Calculated properties

* C1 Fe2 Ga2 Y1 (P4/mmm, #123), neutral Ga antisite on the Fe site (Ga_{Fe}), relative to the pure elements, supercell of 24 atoms: MACE-MPA-0 (machine-learned potential) E_f 1.96 eV
* Al5 In1 Sb6 (Pm, #6), Ge-for-Al substitution (Ge_{Al}) (site 3 of 5), site fraction 1/10: LDA (remark: doubtful) total magnetization of the cell 0.129 μ_B, highest spin moment of any atom 0.027 μ_B